First-principles data

Compound	System	Theory	Remark	Result
conversion of surface-bound cyclo[CCCH(O)CHCHCH] to cyclo[CCCCH(O)CHCH] by O adatoms, with OH* as co-product, on Mo(321)	-	rev-vdW-DF2	not checked against measurements	ΔrE for separately adsorbed species 0.78 eV
pristine Ru(0001)	reaction Ru(dmpd)2 → C14H21Ru* + H* (by C-H scission; Ru(dmpd)2 = bis(2,4-dimethylpentadienyl)ruthenium) at a full inhibitor layer of bis(dimethylamino)dimethylsilane (bound by SiMe2(NMe2)2 → SiC6H17N2* + ½ H2; 1.9 per nm²), surface cell area 1.57 nm²	rev-vdW-DF2//r²SCAN+rVV10	not checked against measurements; a product has no bond to the surface, and might desorb; the inhibitors move aside, over an unknown barrier	ΔE_rxn (separated reactants → adsorbed products) 0.96 eV
methylated a-SiO2 representing SiOCH, with surface densities of 2.8 nm⁻² for Si-CH3 and 1.4 nm⁻² for OH	reaction O-H* + HfCp(OMe)3 → O-Hf(OMe)3* + CpH (HfCp(OMe)3 = (cyclopentadienyl)trimethoxohafnium), surface cell area 1.45 nm²	HSE06-D3(BJ)//r²SCAN+rVV10	not checked against measurements; one patch of a glass that a learned potential made; the slab may have a lower form	ΔE_rxn (separated reactants → adsorbed products) -0.65 eV; ΔE, separated reactants → separated products -0.36 eV; overall reaction energy, separated reactants to separated products (annealed surface) -0.81 eV; ΔE_des (gaseous product) 0.29 eV
decomposition of surface-bound NH2NH to surface-bound NHNH and hydrogen adatom on Rh(211)	-	optB88-vdW//rev-vdW-DF2	not checked against measurements	ΔrE for separately adsorbed species -0.20 eV